When NiAg [#187] is calculated with DFT-r2SCAN, the ⟨vF⟩ is 3.795 10⁵ m/s and the maximum local spin moment is 0.594 μB.
When Fe5Pd [#164] is calculated with MACE-MPA-0 (machine-learned potential), the frequency of the lowest Γ-point optical mode (negative values denote imaginary frequencies) is 38.27 cm⁻¹.